DFT results

| compound | space group | case | functional | electronic density of states near the Fermi level (within about 0.2 eV) [states/eV per atom] |
|---|---|---|---|---|
| IrNi3Se8 | P-3m1 | sheet, 1 layer | r2SCAN+D3(BJ) | 0.537 |